DFT results

bare alpha-Al2O3 (0001), surface Al atom (bonded to 3 O, and to N of the adsorbate; 0.4 Å above the adsorbate-free surface's top heavy atom) beside intact adsorbed SiH2(NMe2)2, 0.73 nm⁻² coverage by PBEsol ΔSCF on r2SCAN+rVV10 geometries (remark: its lab check passed, but had no case like this; partly dissociated, with a bond stretched by over 18%; a bond of the surface opens) => XPS chemical shift of Al 2p3/2 from the substrate component -0.21 eV
AlN(0001) with 75% F coverage relative to the top-layer Al sites, surface Al atom (bonded to 3 N and F; 1.8 Å below the adsorbate-free surface's top heavy atom) beside intact adsorbed CO, 1.00 nm⁻² coverage by PBEsol ΔSCF on r2SCAN+rVV10 geometries (remark: its lab check passed, but had no case like this; the slab has an unscreened polarization field; the slab's own field lowers the top's lines by roughly 0.55 eV against the substrate's; a bond of the surface opens) => XPS chemical shift of Al 2p3/2 from the substrate component 0.99 eV